{"compound": "ordered HfS0.5Se1.5", "system": "sheet", "method": "HLE17", "EA [eV]": 6.27}
{"compound": "intermetallic Ca2Ag4ZnAl3", "space_group": "P-4m2, #115", "method": "r²SCAN", "length of lattice vector a [Å]": 4.319, "unit-cell edge length c [Å]": 11.04}